Q: What does r2SCAN meta-GGA give for a sheet of titanium diselenide (TiSe2)?
A: The work function Φ is 5.43 eV.

Q: What does HSE06 hybrid DFT give for Sc_Nb in NbRh (No. 123) (1 in 16)?
A: The density of states N(E) averaged over approximately EF ± 0.4 eV is 0.712 states/eV per atom.

Q: What does PET-OMat-S (machine-learned potential) give for Hf_Ba in Ba2CuO3 (No. 71) (1 in 10)?
A: The energy of substitution is -2.78 eV.

Q: What does DFT (PBEsol) give for As_Ge in Sr3Ga2GeSi (No. 5) (1 in 5)?
A: The density of states N(E) averaged over approximately EF ± 0.4 eV is 0.349 states/eV per atom.